First-principles data

r2SCAN+rVV10 predicts that a free-standing (-101) slab of monoclinic (P21/c) Hf0.5Zr0.5O2 with 8 cation layers (Hf/Zr in alternate layers, double-sided adsorption, 1 NH3 per side, cell area 35 Å²) (remark: not checked against measurements) has a surface stress component parallel to the 5.21 Å lattice vector (positive = tensile) of -1.56 N/m, a tension-positive surface stress at right angles to the cell's 5.21 Å side of 4.63 N/m and an unsigned shear surface stress along the cell's 5.21 Å side of 0.01 N/m.